First-principles data

At the PET-OMAD-S (machine-learned potential) level, a neutral vacancy on the Ga sublattice (4-fold site) in trigonal Ga<sub>2</sub>Al<sub>4</sub>N<sub>3</sub>As<sub>3</sub> [P3m1] (36-site supercell, all Δμ = 0 relative to the elemental phases) shows a defect formation energy of 0.13 eV.
At the r²SCAN+D3(BJ) level, neutral interstitial N in hexagonal VSe<sub>2</sub> [P6<sub>3</sub>/mmc] (36-atom cell, V-rich growth conditions) (remark: doubtful: the cells may differ in a second way, such as a distortion that only some of them made, so their differences needn't come from the stated change) shows a defect formation energy of 1.80 eV.
At the SevenNet-0+D3(BJ) (machine-learned potential) level, a neutral vacancy on the O sublattice (site 2 of 8) in monoclinic ordered Sr<sub>0.75</sub>Ca<sub>0.25</sub>SnO<sub>3</sub> [Pm] (40-site supercell, all Δμ = 0 relative to the elemental phases) shows a defect formation energy of 4.71 eV.
According to r²SCAN+rVV10, a neutral vacancy on the Te sublattice (3-fold site) in triclinic CsMnTe<sub>2</sub> [P-1] (32-site supercell, all Δμ = 0 relative to the elemental phases) (remark: doubtful: it includes the strain energy of another functional's geometry) has a defect formation energy of 1.16 eV.
According to r2SCAN, a neutral vacancy on the Ni sublattice (4-fold site) in tetragonal Y<sub>2</sub>Ni<sub>3</sub>IrGe<sub>4</sub> [P-4m2] (30-site supercell, all Δμ = 0 relative to the elemental phases) has a defect formation energy of 1.29 eV.
According to HSE06, a neutral He interstitial in Na3InP2O8 [C2/m] (42-atom cell, from the pure elements) (remark: doubtful: it includes the strain energy of another functional's geometry) has a defect formation energy of 0.68 eV.
At the PET-OMat-S (machine-learned potential) level, a neutral vacancy on the Pd sublattice (next to 4 Fe and 8 Pd) in tetragonal WFePd<sub>6</sub> [P4/mmm] (32-site supercell, all Δμ = 0 relative to the elemental phases) shows a defect formation energy of 1.92 eV.
According to HSE06, a neutral Bi-on-Pt antisite defect in tetragonal Hf<sub>2</sub>Pt<sub>2</sub>InBi [I-42d] (24-site supercell, all Δμ = 0 relative to the elemental phases) (remark: doubtful: it includes the strain energy of another functional's geometry) has a defect formation energy of 6.55 eV.
According to HSE06, a neutral Sc-on-Co antisite defect in tetragonal Sc<sub>3</sub>CoAu<sub>2</sub> [P4/mmm] (24-site supercell, all Δμ = 0 relative to the elemental phases) (remark: doubtful: it includes the strain energy of another functional's geometry) has a defect formation energy of 3.01 eV.
At the PBEsol level, a neutral Ti-on-Cr antisite defect (next to 3 C and 3 N) in trigonal Ti<sub>4</sub>Cr<sub>2</sub>C<sub>3</sub>N<sub>3</sub> [P3m1] (48-site supercell, all Δμ = 0 relative to the elemental phases) shows a defect formation energy of -2.57 eV.
According to r2SCAN, a neutral vacancy on the C sublattice (next to 4 Mo and 2 W) in orthorhombic ordered W<sub>0.25</sub>Mo<sub>0.75</sub>C [Pmn2<sub>1</sub>] (32-site supercell, all Δμ = 0 relative to the elemental phases) has a defect formation energy of 2.61 eV.
According to MACE-MPA-0 (machine-learned potential), a neutral Tl self-interstitial in rhombohedral Na<sub>2</sub>AgTlF<sub>6</sub> [R3] (30-site supercell, all Δμ = 0 relative to the elemental phases) has a defect formation energy of -0.07 eV.
According to OFR2, a neutral Mo-on-vanadium antisite defect (next to 4 Mo and 4 V) in tetragonal V<sub>5</sub>Mo<sub>4</sub> [I4/mmm] (27-atom cell, Mo-rich growth conditions) (remark: doubtful: it includes the strain energy of another functional's geometry) has a defect formation energy of -0.40 eV.
According to PBEsol, a neutral vacancy on the Au sublattice in tetragonal LaAu<sub>2</sub>Zn<sub>2</sub> [I4/mmm] (25-site supercell, all Δμ = 0 relative to the elemental phases) has a defect formation energy of 1.61 eV.
According to MACE-MPA-0 (machine-learned potential), a neutral vacancy on the Ag sublattice (site 1 of 3) in monoclinic MgAg<sub>3</sub> [C2/m] (32-atom cell, Ag-rich growth conditions) has a defect formation energy of 0.81 eV.
At the LDA level, a neutral vacancy on the S sublattice (next to 1 Ni and 2 Ta) in a sheet of NiTa<sub>2</sub>S<sub>6</sub> (27-site supercell, all Δμ = 0 relative to the elemental phases) (remark: doubtful: it includes the strain energy of another functional's geometry) shows a defect formation energy of 2.70 eV.
At the SevenNet-0 (machine-learned potential) level, a neutral H interstitial in SnSSe [R3m] (24-atom cell, from the pure elements) shows a defect formation energy of -0.15 eV.
At the SevenNet-l3i5 (machine-learned potential) level, a neutral vacancy on the Te sublattice (site 4 of 6) in trigonal CdHg<sub>5</sub>Te<sub>6</sub> [P3m1] (36-site supercell, all Δμ = 0 relative to the elemental phases) shows a defect formation energy of 1.23 eV.
According to MACE-MPA-0 (machine-learned potential), a neutral Fe-on-Ga antisite defect in trigonal Fe<sub>6</sub>Ga<sub>2</sub>B [P31m] (27-site supercell, all Δμ = 0 relative to the elemental phases) has a defect formation energy of 0.85 eV.
At the r2SCAN level, a neutral Cr-on-Sn antisite in Fe2CrCSn [P4/mmm] (30-atom cell, from the pure elements) (remark: doubtful: the cell may not be fully relaxed) shows a defect formation energy of 0.06 eV.
At the LDA level, a neutral Si-on-Ge antisite (site 3 of 5) in Sn2Ge5Si [Pmm2] (32-atom cell, from the pure elements) (remark: doubtful: it includes the strain energy of another functional's geometry) shows a defect formation energy of 0.14 eV.
According to r²SCAN-L, neutral interstitial N in tetragonal NbPt<sub>12</sub>Zn<sub>3</sub> [P4/mmm] (32-site supercell, all Δμ = 0 relative to the elemental phases) (remark: doubtful: it includes the strain energy of another functional's geometry) has a defect formation energy of 2.63 eV.
According to LDA, a neutral vacancy on the Ti sublattice (3-fold site) in orthorhombic Ti<sub>7</sub>As<sub>2</sub>S<sub>2</sub> [Imm2] (33-site supercell, all Δμ = 0 relative to the elemental phases) (remark: doubtful: it includes the strain energy of another functional's geometry) has a defect formation energy of 3.00 eV.
At the r²SCAN+SOC level, a neutral Pd-on-Mg antisite defect in tetragonal MgTi<sub>2</sub>Pd<sub>9</sub> [P4/mmm] (48-site supercell, all Δμ = 0 relative to the elemental phases) (remark: doubtful: it includes the strain energy of another functional's geometry) shows a defect formation energy of 1.93 eV.
At the PBEsol level, a neutral Ga-on-Sn antisite defect in hexagonal Fe<sub>3</sub>GaSn<sub>2</sub> [P6/mmm] (36-site supercell, all Δμ = 0 relative to the elemental phases) shows a defect formation energy of -0.12 eV.
At the rVV10 level, neutral interstitial F in trigonal ordered MoS<sub>0.25</sub>Se<sub>0.5</sub>Te<sub>1.25</sub> [P3m1] (36-site supercell, all Δμ = 0 relative to the elemental phases) shows a defect formation energy of -1.02 eV.
At the MACE-MPA-0 (machine-learned potential) level, a neutral vacancy on the In sublattice (5-fold site) in tetragonal CaPd<sub>2</sub>In<sub>7</sub> [I4/mmm] (30-site supercell, all Δμ = 0 relative to the elemental phases) shows a defect formation energy of 0.96 eV.
According to PBEsol, a neutral vacancy on the Ba sublattice (site 2 of 3) in monoclinic Ba<sub>5</sub>LaO<sub>6</sub> [C2/m] (36-site supercell, all Δμ = 0 relative to the elemental phases) has a defect formation energy of 1.30 eV.
At the r²SCAN+rVV10 level, a neutral vacancy on the S sublattice (site 1 of 2) in tetragonal Sc<sub>4</sub>AsS<sub>3</sub> [I4/mmm] (32-site supercell, all Δμ = 0 relative to the elemental phases) shows a defect formation energy of 4.70 eV.
According to PBEsol, neutral interstitial F in monoclinic Ca<sub>2</sub>CrPO<sub>7</sub> [Cm] (33-site supercell, all Δμ = 0 relative to the elemental phases) has a defect formation energy of -2.50 eV.
At the r2SCAN level, a neutral Ga vacancy in Zr10Ga3Bi3 [P-62m] (32-atom cell, from the pure elements) shows a defect formation energy of 3.83 eV.
At the HSE06 level, a neutral Si-on-Mo antisite defect in trigonal Ta<sub>3</sub>MoSi<sub>2</sub>C<sub>6</sub> [P3m1] (48-site supercell, all Δμ = 0 relative to the elemental phases) (remark: doubtful: it includes the strain energy of another functional's geometry) shows a defect formation energy of -0.54 eV.